TiFeIrGa (F-43m); vdW-DF-C09; volume 13.2 Å³/atom
TaIrPtZn (I-4m2); DFT-r2SCAN; lattice constant a 3.991 Å; lattice constant c 7.523 Å; density 17.56 g/cm³; mean distance to the nearest neighbour 2.742 Å; mean distance from Ir to its 12 nearest neighbours 2.769 Å